r2SCAN+rVV10 with HSE06 band edges run on KLaO₂(0001) [R3̄m] grown on Cu₂CdGeS₄(010) [Pmn2₁] finished: valence-band edge of KLaO₂ above that of Cu₂CdGeS₄ = 1.07 eV, conduction-band edge of KLaO₂ above that of Cu₂CdGeS₄ = 4.51 eV
r2SCAN+rVV10 run on Ga₂O₃(011̄2) [R3̄c]/HfO₂(110) [Fm3̄m] finished: work per unit area to separate the interface into two free surfaces = 2.12 J m-2, minimum interfacial distance = 1.88 angstrom, dipole potential step across the interface = 0.839 eV
r2SCAN+rVV10 run on SrN₂O₆(100) [Pa3̄]/Sr₂TiO₄(001) [I4/mmm] finished: work per unit area to separate the interface into two free surfaces = 0.278 J m-2, minimum interfacial distance = 2.84 angstrom, dipole potential step across the interface = 0.394 eV
r2SCAN+rVV10 run on Bi₂Te₃(0001) [R3̄m]/TlSe(110) [I4/mcm] finished: work per unit area to separate the interface into two free surfaces = 0.222 J m-2, minimum interfacial distance = 3.50 angstrom
r2SCAN+rVV10 run on InAs(110) [F4̄3m]/SrNb₂O₆(010) [P2₁/c] finished: work per unit area to separate the interface into two free surfaces = 0.301 J m-2, minimum interfacial distance = 1.86 angstrom, dipole potential step across the interface = 0.669 eV
r2SCAN+rVV10 with HSE06 band edges run on Fe(110)/Li₂O(111) finished: n-type SBH = 4.38 eV
r2SCAN+rVV10 run on CdSe(110) [F4̄3m]/KErTe₂(101̄4) [R3̄m] finished: work per unit area to separate the interface into two free surfaces = 0.572 J m-2, minimum interfacial distance = 2.88 angstrom, dipole potential step across the interface = 0.790 eV
r2SCAN+rVV10 run on Ag(100) [Fm3̄m]/PtSi(011) [Pnma], fit 4 finished: work per unit area to separate the interface into two free surfaces = 2.08 J m-2, minimum interfacial distance = 2.45 angstrom, junction contact potential = -0.708 eV
HSE06 with spin-orbit coupling where it matters, at 300 K run on Ca₄As₂S [I4̄2d, no. 122] finished: HSE06 density-of-states hole mass m_dh = 0.48 m0
a dielectric-dependent hybrid + spin-orbit coupling run on BiSc0.75Al0.25O3/AgSb0.75Nb0.25O3 heterojunction, coherently strained to (001)-oriented BiSc0.75Al0.25O3 finished: valence-band edge of BiSc0.75Al0.25O3 above that of AgSb0.75Nb0.25O3 = 0.297 eV, computed bandgap of BiSc0.75Al0.25O3 = 3.30 eV, computed bandgap of AgSb0.75Nb0.25O3 = 2.02 eV
r2SCAN+rVV10 run on P4/nmm ZrSiSe(001) on I4/mmm Ba2HfS4(001) (remark: this method failed a lab check: work of separation) finished: work per unit area to separate the interface into two free surfaces = 0.437 J m-2
r2SCAN+rVV10 run on P63/mmc Hf(10-11) on I4/m Hf5Te4(110) finished: work per unit area to separate the interface into two free surfaces = 2.07 J m-2, minimum interfacial distance = 2.75 angstrom, junction contact potential = 0.658 eV